First-principles data

| crystal | space group | case | theory | remark | log10 of the solubility in N atoms per host atom (100 °C) | log10 of the solubility in N atoms per host atom (400 °C) | log10 of the solubility in N atoms per host atom (800 °C) |
|---|---|---|---|---|---|---|---|
| Co | P63/mmc, hexagonal | N(i) defect, ferromagnetic, p(N2) = 1 bar, assuming no compound formation | RPBE | this method missed its lab check on heats of solution | -16.5 | -11.2 | -8.6 |